At the r2SCAN+rVV10 level, magnesium gallium sulfide (space group R-3m) (at 600 K) shows a phonon thermal conductivity (κ_ph) of 7.2 W/(m·K), a κ_L (isotopically pure) of 7.3 W/(m·K), a lattice thermal conductivity including grain-boundary scattering (100 nm grains) of 5.1 W/(m·K), a phonon thermal diffusivity of 3.7 mm²/s, a C_V/V of 1.94 MJ/(m³ K) and a heat-capacity-weighted anharmonic phonon linewidth as a percentage of frequency of 2.5.
According to DFT (r2SCAN), Ga2O5Zn2 (space group R3m) (at 600 K) has a lattice thermal conductivity κ_L in the a direction of 5.1 W/(m·K), a b-axis lattice thermal conductivity of 5.1 W/(m·K) and a κ_ph ∥ c of 4.5 W/(m·K).
At the DFT (r2SCAN) level, holmium thiophosphate (space group I41/acd) (at 300 K) shows a lattice thermal conductivity κ_L in the a direction of 1.4 W/(m·K), a b-axis lattice thermal conductivity of 1.4 W/(m·K) and a κ_ph ∥ c of 1.4 W/(m·K).
According to DFT (r2SCAN), LiRaYS3 (space group Cmcm) (at 300 K) has a phonon thermal conductivity (κ_ph) of 2.9 W/(m·K), a κ_L (isotopically pure) of 2.9 W/(m·K), a lattice thermal conductivity including grain-boundary scattering (100 nm grains) of 2.0 W/(m·K), a phonon thermal diffusivity of 1.9 mm²/s, a C_V/V of 1.53 MJ/(m³ K) and a heat-capacity-weighted anharmonic phonon linewidth as a percentage of frequency of 1.8.